Calculated properties

Task: estimate the r2SCAN result for W at the Rh(111)/TaN(0001) coincidence interface with Ta-terminated WC-type TaN (interfacial solute density of one atom per 1.00 nm², 16:13 surface cells in coincidence at 13.9°, TaN side strained by 1.5% and 1.5%) (remark: not checked against measurements; an idealized interface, with no sites tried inside the TaN; the host has moments that may be an artifact; the conductor would break within itself first).
Answer: free-surface segregation energy of a solute from a substitutional site in bulk Rh to the Rh fracture surface (negative if bound) -0.31 eV

Task: estimate the r2SCAN result for Zn at the coincidence-site interface joining Rh(111) to TiN(001) (interfacial solute density of one atom per 1.00 nm², 16:11 surface cells in coincidence at 4.3°, TiN side strained by 2.4% and -0.8%) (remark: not checked against measurements; an idealized interface, with no sites tried inside the TiN; the host has moments that may be an artifact).
Answer: free-surface segregation energy, solute on the TiN fracture surface, referenced to a substitutional site in bulk rhodium (negative if bound) 1.83 eV

Task: estimate the r2SCAN result for W impurity at the coincidence interface of (111)-oriented Rh and (0001)-oriented Ti (one impurity atom per 1.00 nm², near-coincidence match of 16:13 surface cells, in-plane rotation 13.9°, misfit accommodated by straining the titanium 1.6% and 1.6%) (remark: not checked against measurements; an idealized interface, with no sites tried inside the Ti; the conductor would break within itself first).
Answer: ΔE_seg at the Ti fracture surface, referenced to the substitutional solute in bulk Rh (< 0 favors segregation) 3.84 eV

Task: estimate the r2SCAN result for titanium at the coherent interface between Rh(111) and Ru(0001) (one impurity atom per 0.75 nm², near-coincidence match of 1:1 surface cells, in-plane rotation 0°, misfit accommodated by straining the ruthenium -0.6% and -0.6%) (remark: not checked against measurements; an idealized interface, with no sites tried inside the Ru; the host has moments that may be an artifact; the conductor would break within itself first).
Answer: free-surface segregation energy of a solute from a substitutional site in bulk Rh to the Rh fracture surface (negative if bound) -0.41 eV